{"formula": "Sr2OS", "sg": "R-3m", "case": "(11-20) surface, 7.8 Å film", "xc": "DFT-PBEsol", "electron affinity [eV]": 1.89}